formula; theory; remark; segregation energy, E_seg, with respect to the most stable bulk site in Ru (negative for attraction) [eV]
Mo diffusion along the [1-210] symmetric tilt boundary with a (10-11) boundary plane in hcp Ru; DFT-PBEsol; the same calculation in r2SCAN missed its lab check; -0.25